DFT results

Compound & System & Functional & Remark & Result \\
\hline
decomposition of adsorbed CC(O)CHCO to adsorbed CHC(C)O and adsorbed CO on the Mo(111) surface & - & harmonic transition-state theory on optB88-vdW//rev-vdW-DF2 & the same calculation in rev-vdW-DF2 missed its lab check on barriers & log10 k$_f$(200 °C) in s⁻¹ 4.7; log10 k$_f$(300 °C) in s⁻¹ 6.2; log10 k$_f$(400 °C) in s⁻¹ 7.2; log10 of the site-normalized backward rate constant in s⁻¹ at unit coverages, 300 °C 4.8 \\
wurtzite GaN with 16.7% Gd on the cation sublattice & (0001) film, biaxial strain ε = +1%, one quasi-random cation arrangement in a Ga$_{40}$Gd$_8$N$_{48}$ cell & r2SCAN+rVV10 & - & average Born effective charge of Ga perpendicular to the c axis 2.70 e; mean Z*$_{zz}$ of Ga (z ∥ c) 2.78 e; average Born effective charge of Gd perpendicular to the c axis 3.19 e; mean Z*$_{zz}$ of Gd (z ∥ c) 3.55 e; average Born effective charge of N perpendicular to the c axis -2.78 e; mean Z*$_{zz}$ of N (z ∥ c) -2.91 e \\